Simulation summary

MoZr4HfN6 in #156, N-site C (site 4 of 6), 1 out of 24
functional: GGA-PBEsol
substitution energy: 2.12 eV

ZnTe (zinc telluride) in #59, (010) slab, 13.2 Å thick film
functional: r²SCAN
IP: 5.30 eV
measured: ZnTe (F-43m): ionisation energy 5.79 eV

Al3GaN3As(11-20) in #156, 6.5 Å thick film
functional: GGA-PBEsol
calculated direct gap Eg,dir: 0.604 eV

Y4Zn3Ga in R-3m
functional: PET-OMat-S (machine-learned potential)
E_f: -0.44 eV/atom

antiferroelectric sodium cyanide in #59, N-site P, 1 out of 16
functional: GGA-PBEsol
remark: doubtful: the cell isn't fully relaxed
substitution energy: 3.05 eV

half-Heusler BiAuCa
functional: r2SCAN-L
density of states N(E) averaged over approximately EF ± 0.2 eV: 0.114 states/eV per atom

Nb5Ir7 in Pmm2, neutral Nb vacancy (site 3 of 3), 24-atom cell
functional: r²SCAN
avg. 1NN radial relaxation around the defect (+ outward, − inward): -0.045 Å
maximum host-atom displacement: 0.373 Å

InGeTe3 in #162, ultrathin sheet, 1-layer
functional: r2SCAN+D3(BJ)
avg. NN distance rNN: 2.629 Å
vertical distance between the top and bottom atoms: 3.801 Å
lattice parameter a: 7.145 Å

Bi2RuNaO6 in #146, O-site Se (3-fold site), 1 out of 18
functional: BLYP
density of states N(E) averaged over approximately EF ± 0.4 eV: 0.480 states/eV per atom

SnGe3(100) in #5, H-capped slab of thickness 16.7 Å
functional: HISS
remark: doubtful: this k-mesh is coarse for a metal
electron affinity: 3.61 eV

NaBiF6 (sodium hexafluorobismuthate) in #148, Na-site Ba, 1 out of 4
functional: HSE
remark: doubtful: a missing or small moment may come from starting with too little spin, or none
calculated energy gap between occupied and unoccupied states: 0.000 eV
net spin magnetisation per cell: 0.000 μB
maximum local spin moment: 0.000 μB

GaY8Se4S3 in #166, Se-site I (site 2 of 2), 1 out of 8
functional: HSE
density of states N(E) averaged over approximately EF ± 0.4 eV: 0.298 states/eV per atom

Ag3Cs3P2 in #166, neutral P-site vacancy, 32-atom simulation cell, with respect to the elemental phases
functional: SevenNet-0 (machine-learned potential)
formation enthalpy: 1.52 eV

GeSi5(010) in #11, H-capped slab of thickness 5.8 Å
functional: r²SCAN
E_surf with the bulk solid and H2 molecules as reference states: 0.166 J/m2

Ag2SnTiS4 in Pmn21, (010) surface, 13.1 Å film
functional: HSE
calculated band gap Eg: 1.90 eV

BeCdSe2 in Pna21
functional: GGA-PBEsol
S-wave velocity of the polycrystalline material: 2.301 km s⁻¹
Debye temperature (elastic): 274.6 K

Ru2LaGeN(100) in #63, 5.9 Å thick film
functional: HSE
density of states N(E) averaged over approximately EF ± 0.2 eV: 0.426 states/eV per atom

WAlO4 in Cmmm, (100) surface, 9.5 Å film
functional: r²SCAN
avg. NN distance rNN: 1.836 Å
distance between the top and bottom atomic planes of the slab: 9.038 Å
shortest interatomic distance: 1.690 Å

VMo2O6(001) in #136, 16.6 Å thick film
functional: AM05
remark: doubtful: the cell's symmetry or starting geometry may have kept it from a lower structure
E_vac − EF: 4.31 eV

Mg2BrI3 in #6, ultrathin sheet, 2-layer
functional: PET-MAD-S 1.6+D3(BJ) (machine-learned potential)
cleaving energy: 0.20 J/m2

ScGdGe(100) in #139, 4.2 Å thick film
functional: GGA-PBEsol
remark: doubtful
density of states N(E) averaged over approximately EF ± 0.2 eV: 2.093 states/eV per atom
spin polarization near EF: -31.73 %

wurtzite-derived zinc silicon nitride
functional: DD-RSH-CAM
calculated largest spacing between adjacent energy levels near the Fermi level: 5.653 eV
calculated energy gap between occupied and unoccupied states: 5.653 eV

B20 AlPt, Al-site Mo, 1 out of 16
functional: HISS
density of states N(E) averaged over approximately EF ± 0.4 eV: 0.149 states/eV per atom
spin polarization near EF: 33.55 %
maximum local spin moment: 1.740 μB

BSi2P in #122
functional: LDA
remark: doubtful: it includes the strain energy of another functional's geometry
E_f: -0.18 eV/atom